With r²SCAN ΔSCF on HSE06 geometries, we obtain for an Al atom (bonded to 5 O at 1.78 to 1.95 Å; 1.9 Å into the amorphous Al2O3 from the interface) in a stack of amorphous Al₂O₃ film on amorphous InGaZnO₄ (remark: atoms' shifts narrowly missed their lab check; one small model of the interface; the frozen core made Al's shifts 12% off in test molecules) a core-level Al 2p binding-energy shift (relative to the mean line inside the amorphous Al2O3) of -0.30 eV. With HSE06 ΔSCF on r²SCAN geometries, we obtain for O-site C paired with O-site C in sapphire (Al₂O₃) (charge -2, atom: Al with 3 O at 1.83 to 1.92 Å and 2 C at 1.86 to 1.93 Å, 1.9 Å from the defect) (remark: such values missed their lab check, which had only other elements) a core-level Al 2p binding-energy shift (relative to the perfect crystal) of -2.83 eV. Calculations on an Al atom (bonded to 5 O at 1.82 to 1.93 Å; 0.4 Å into the amorphous Al2O3 from the interface) in a stack of amorphous ZrO₂ film on amorphous Al₂O₃ with PBEsol ΔSCF on HSE06 geometries (remark: atoms' shifts narrowly missed their lab check; one small model of the interface; the frozen core made Al's shifts 12% off in test molecules) yield a core-level Al 2p binding-energy shift (relative to the mean line inside the amorphous Al2O3) of -0.11 eV, an initial-state part of the Al 2p shift (relative to the mean line inside the amorphous Al2O3) of 0.18 eV and a final-state (screening) part of the Al 2p shift (relative to the mean line inside the amorphous Al2O3) of -0.29 eV. Calculations on an Al atom (bonded to 1 H at 1.77 Å and 4 N at 1.92 to 2.00 Å; bonded to the added H; 4.2 Å into the Al0.25Ga0.75N from the interface at the Ga face (0001) of GaN) at interstitial H (charge -1; 4.8 Å into the Al0.25Ga0.75N from the interface at the Ga face (0001) of GaN) in a stack of coherently strained Al₀.₂₅Ga₀.₇₅N on GaN(0001) with r²SCAN ΔSCF on HSE06 geometries (remark: atoms' shifts narrowly missed their lab check; one small model of the interface; the alloy is an ordered stand-in; the frozen core made Al's shifts 12% off in test molecules) yield a core-level Al 2p binding-energy shift (relative to the same atom without the defect) of -0.61 eV.